Computed values

clean Ge(100)-p(2×2) with buckled dimers, etch step CHF3(g) → CHF2 (on 1 Ge) + F (on 1 Ge) (CHF3 breaking its C-F bond), simulation cell with a 1.28 nm² cross-section parallel to the surface by transition-state theory on r2SCAN+rVV10 (remark: not checked against measurements) -> log10 of the reaction rate per free site (s⁻¹) from the gas at 1 Torr and 25 °C -10.6, log10 of the reaction rate per free site (s⁻¹) from the gas at 1 Torr and 250 °C -5.2, log10 of the reaction rate per free site (s⁻¹) from the gas at 1 Torr and 600 °C -2.1, log10 k_ads→TS (s⁻¹) at 25 °C, adsorbed state as reactant -4.1, log10 k_ads→TS (s⁻¹) at 250 °C, adsorbed state as reactant 2.7, log10 k_ads→TS (s⁻¹) at 600 °C, adsorbed state as reactant 6.4
H-covered Si(111) with one adatom bound to each topmost Si, etch step (*Si)SiHCl2 + H2O(g) → *SiH + SiHCl2(OH)(g) (H2O breaking the last Si-Si back bond), computational cell spanning 1.15 nm² in the surface plane by transition-state theory on HSE06-D3(BJ)//r2SCAN+rVV10 with a CCSD(T) cluster correction (remark: r2SCAN+rVV10 missed its lab check on barriers) -> log10 of the reaction rate per free site in s⁻¹ from the gas phase at 1 Torr and 25 °C -23.2, log10 of the reaction rate per free site in s⁻¹ from the gas phase at 1 Torr and 250 °C -12.3, log10 of the reaction rate per free site in s⁻¹ from the gas phase at 1 Torr and 600 °C -6.3, log10 of the elementary-step rate constant in s⁻¹ from the adsorbed state at T = 25 °C -17.0
otherwise H-covered Si(001)-2×1, reaction Si2H6(g) → SiH3* + SiH3* (dissociative adsorption; SiH3 goes to the Si atom and SiH3 to the Ge atom) at the two atoms of one dimer (bare Si and bare Ge), 2.36 nm² cell by transition-state theory on ωB97M-V//r2SCAN+rVV10 (remark: r2SCAN+rVV10 missed its lab check on barriers) -> log10 of the reaction rate per free site in s⁻¹ from the gas at 1 Torr and 400 °C 0.6, log10 of the reaction rate per free site in s⁻¹ from the gas at 1 Torr and 600 °C 0.9, log10 of the reaction rate per free site in s⁻¹ from the gas at 1 Torr and 800 °C 1.1, log10 of the reaction rate per free site in s⁻¹ from the gas at 1 Torr and 1000 °C 1.2, log10 k_ads→TS (k in s⁻¹) at 400 °C 6.9, log10 k_ads→TS (k in s⁻¹) at 600 °C 8.1
α-cristobalite SiO2(101) with 4.9 single silanols per nm², etch step (*O)3SiF + CH3F(g) → (*O)2SiF2 + *OCH3 (CH3F breaking the Si-O back bond), 1.63 nm² cell by transition-state theory on rev-vdW-DF2//r2SCAN+rVV10 (remark: r2SCAN+rVV10 missed its lab check on barriers) -> log10 of the reaction rate per free site in s⁻¹ from the gas phase at 1 Torr and 25 °C -36.1, log10 of the reaction rate per free site in s⁻¹ from the gas phase at 1 Torr and 250 °C -19.7, log10 of the reaction rate per free site in s⁻¹ from the gas phase at 1 Torr and 600 °C -10.8, log10 of the elementary-step rate constant in s⁻¹ from the adsorbed state at T = 25 °C -32.4, log10 of the elementary-step rate constant in s⁻¹ from the adsorbed state at T = 250 °C -13.5, log10 of the elementary-step rate constant in s⁻¹ from the adsorbed state at T = 600 °C -3.4
(0001) face of beta-Si₃N₄ carrying 6.0 OH and 6.0 NH groups per square nanometer, etch step (*N)2(*NH)Si(OH) + HCl(g) → (*N)(*NH)SiCl(OH) + *NH (HCl breaking the Si-N back bond (to *N)), computational cell spanning 1.50 nm² in the surface plane by transition-state theory on RPBE//r2SCAN+rVV10 (remark: r2SCAN+rVV10 missed its lab check on barriers; the surface is metastable, as it has a lower form) -> log10 of the reaction rate per free site in s⁻¹ from the gas phase at 1 Torr and 25 °C -59.2, log10 of the reaction rate per free site in s⁻¹ from the gas phase at 1 Torr and 250 °C -32.8, log10 of the reaction rate per free site in s⁻¹ from the gas phase at 1 Torr and 600 °C -18.7
otherwise H-covered 4H-SiC(0001), reaction H(g) + CH3* → CH4(g) (abstraction by a radical) at a surface Si atom, a neighbouring Si bears H, 0.98 nm² cell by transition-state theory on rev-vdW-DF2//r2SCAN+rVV10 (remark: r2SCAN+rVV10 missed its lab check on barriers) -> log10 of the reaction rate per free site in s⁻¹ from the gas at 1 Torr and 1100 °C 3.3, log10 of the reaction rate per free site in s⁻¹ from the gas at 1 Torr and 1350 °C 3.7, log10 of the reaction rate per free site in s⁻¹ from the gas at 1 Torr and 1600 °C 4.0
amorphous HfO2 with 6.7 F per nm², ligand transfer F* + TiCl4 → Cl* + TiFCl3, which hands Cl to a top Hf atom (originally bonded to 5 F and 1 O), 1.19 nm² cell by transition-state theory on RPBE//r2SCAN+rVV10 (remark: r2SCAN+rVV10 missed its lab check on barriers; a higher saddle may lie on the way; a lower path may exist; much of the barrier may be the way back from a partly reacted state; one patch of a glass that a learned potential made; the barrier may be largely the molecule's release from another site; the products lie above the transition state; the surface is metastable, as it has a lower form; this method's largest rise lies between other states) -> log10 of the reaction rate per free site (s⁻¹) from the gas at 1 Torr and 150 °C -5.0, log10 of the reaction rate per free site (s⁻¹) from the gas at 1 Torr and 250 °C -3.9, log10 of the reaction rate per free site (s⁻¹) from the gas at 1 Torr and 350 °C -3.0